First-principles data

With HSE06, we obtain for Ti at the Si position next to a N interstitial defect in 4H-carborundum (4H polytype, charge 0, spin 1/2, on the quasi-cubic site of Si, about Cs symmetry) a spin population summed over all C atoms of 0.34 electrons, a spin population summed over all N atoms of 0.50 electrons, a spin population summed over all Si atoms of 0.18 electrons and a spin population summed over all Ti atoms of -0.01 electrons.